{"compound": "Ga3Zn6Sr2", "system": "thin film exposing the (10-10) face, approximately 13 Å thick, indexed in the ordered unit cell, with In on the outermost Ga sites", "method": "HSE06", "calculated Eg [eV]": 0.00}
{"compound": "β-iron disilicide", "system": "vanadium substituting for Fe (site 2 of 2), sublattice concentration 1/16", "method": "r2SCANh", "calculated largest Eg near the Fermi energy [eV]": 0.607, "calculated electronic gap between occupied and empty levels [eV]": 0.515, "net spin magnetization integrated over the cell [Bohr magnetons]": 1, "highest spin moment of any atom [Bohr magnetons]": 0.474, "lab value": "undoped FeSi2 (β, Cmce): band gap = 0.85 eV (direct, approximate)"}
{"compound": "TaMg2N3", "space_group": "C2/m", "system": "Sn substituting for Ta, sublattice concentration 1/6", "method": "r2SCAN", "ΔE_sub [eV]": 5.97}
{"compound": "Al5ZrSc2", "space_group": "I4/mmm", "system": "neutral Zr vacancy, 32 atoms per supercell", "method": "r2SCAN+SOC", "density of states within about 0.4 eV of the Fermi energy [states/eV per atom]": 0.490}
{"compound": "TiCu2Li2S4", "space_group": "I-42m", "method": "MACE-MPA-0 (machine-learned potential)", "softest optical mode frequency at q = 0 (negative if unstable) [cm-1]": 81.09}
{"compound": "Sn2MoReW2", "space_group": "Cmcm", "method": "r2SCAN+rVV10", "density of states within about 0.4 eV of the Fermi energy [states/eV per atom]": 0.399, "energy relative to the composition-weighted average of WMoSn and WReSn in their I4/mmm forms [meV/atom]": -12.97}
{"compound": "CdGePAs", "space_group": "I212121", "method": "r2SCAN", "Hill shear modulus [GPa]": 34.97, "modulus of elasticity (Hill average) [GPa]": 89.63, "VRH Poisson's ratio": 0.282, "aggregate compressional wave velocity VP [km/s]": 4.761, "transverse acoustic velocity vT in polycrystalline form [km/s]": 2.624, "elastic Debye temperature θD [K]": 302.8}
{"compound": "InAu3Y3Mg2", "space_group": "Amm2", "method": "HSE06", "density of states within about 0.2 eV of the Fermi energy [states/eV per atom]": 0.551}
{"compound": "PbO2 (lead(IV) oxide)", "space_group": "Pnma", "system": "Mn substituting for Pb, sublattice concentration 1/8", "method": "PBEsol", "density of states within about 0.4 eV of the Fermi energy [states/eV per atom]": 0.125, "DOS spin polarization near EF [%]": 64.85, "net spin magnetization integrated over the cell [Bohr magnetons]": 2.647, "highest spin moment of any atom [Bohr magnetons]": 2.018}
{"compound": "InTlSe", "system": "thin film exposing the (100) face, approximately 11 Å thick, indexed in the ordered unit cell, with Ag on the outermost Tl sites", "method": "PBEsol", "calculated minimum vertical band gap [eV]": 0.545}
{"compound": "FeCaBaN2", "space_group": "C2/m", "system": "(0 1 0) surface, 9.9-Å-thick slab", "method": "PBEsol", "remark": "not the ground state", "surface energy [J m-2]": 0.69}
{"compound": "Co9Ir15Ru10Cu2", "space_group": "P31m", "system": "pair in the middle configuration", "method": "r2SCAN", "density of states within about 0.4 eV of the Fermi energy [states/eV per atom]": 0.960, "DOS spin polarization near EF [%]": -0.18, "net spin magnetization integrated over the cell [Bohr magnetons]": 18.46, "highest spin moment of any atom [Bohr magnetons]": 1.961, "binding energy Eb of the defect pair (negative for attraction) [eV]": 0.015}